DFT results

compound  space group  system  method  remark  isotropic ⁴⁷Ti hyperfine coupling a [MHz]  axial ⁴⁷Ti hyperfine coupling b (A∥ = a + 2b) [MHz]
tetragonal HfSiO4 (hafnium silicate)  I41/amd  defect pair of a Ti-for-Hf substitution and an Y-for-Hf substitution, charge 0, spin 1/2, about C1 symmetry, nucleus: Ti with 8 O at 1.96 to 2.57 Å, part of the defect, 2.18 Å from the atom with the most spin  DD-PBE0 on HSE06 geometries  transition-metal guests' couplings missed their lab check  4.22  0.18
rutile TiO2  P42/mnm  Pd on Ti's site, charge -1, spin 1/2, about D2h symmetry, nucleus: Ti with 6 O at 1.87 to 2.00 Å, 3.58 Å from the atom with the most spin, mean of 4 alike  PBEsol on HSE06 geometries  hardly checked against measurements for such a metal  2.43  0.94
tetragonal STO  I4/mcm  Mn-for-Ti substitution, charge -1, spin 2, about C1 symmetry, nucleus: Ti with 6 O at 1.80 to 2.05 Å, 3.89 Å from the atom with the most spin  PBEsol on HSE06 geometries  hardly checked against measurements for such a metal; some of the distortion may be the host's own  -0.71  -0.28